[PBEsol ΔSCF on r2SCAN+rVV10 geometries] F/Si(100)-(2×1) (1 ML, one F per dimer atom), F atom (bonded to Si of the surface; one of 2 alike) of reacted XeF2 (split into Xe (with no bond to the surface) and 2 × F (on Si)), adsorption density 0.85 nm⁻² (remark: its lab check passed, but had no case like this; other products may be lower): F 1s core-level binding energy (CLBE, from the surface's pre-adsorption vacuum level, aligned to one measured peak) = 691.99 eV